Calculated properties

MACE-MPA-0 (machine-learned potential) run on Cd4ZnSe2Te3 (Imm2) finished: polycrystalline shear modulus in the Voigt-Reuss-Hill approximation = 13.96 GPa, VRH Young's modulus = 37.37 GPa, Poisson's ratio (Voigt–Reuss–Hill average) = 0.338, longitudinal sound velocity vl (polycrystalline) = 3.262 km s⁻¹, shear sound speed (polycrystalline) = 1.612 km s⁻¹, θD from elastic constants = 168.6 K
MACE-MPA-0 (machine-learned potential) run on Sr4SiGeO8 (Cmmm) finished: polycrystalline shear modulus in the Voigt-Reuss-Hill approximation = 77.43 GPa, VRH Young's modulus = 191.7 GPa, highest Γ-point phonon frequency of the simulation cell = 716.5 1/cm, energy relative to the composition-weighted average of Sr2SiO4 and Sr2GeO4 in their I4/mmm forms = -1.631 meV per atom, Poisson's ratio (Voigt–Reuss–Hill average) = 0.237, longitudinal sound velocity vl (polycrystalline) = 6.499 km s⁻¹